Simulation summary

crystal	space group	case	method	remark	result
brownmillerite-type Ca2Al2O5	-	substitutional Ag on the Ca site, substitution level 1/8	PBEsol+D3(BJ)	doubtful: it includes the strain energy of another functional's geometry	substitution energy 7.37 eV
LuSn2 intermetallic	Cmcm, orthorhombic	(001)-oriented surface, 6.4 Å thick	BEEF-vdW	doubtful: it includes the strain energy of another functional's geometry	surface energy 0.91 J/m^2
TiCu2	P6/mmm	(10-10) surface, 3.6 Å film	HSE06 hybrid DFT	-	average DOS within approximately ±0.2 eV of the Fermi level 0.799 states/eV per atom
LaPtSbO6	P312, trigonal	(11-20)-oriented surface, 7.9 Å thick	vdW-DF2	-	theoretical smallest valence-to-conduction band gap at the same k-point 0.760 eV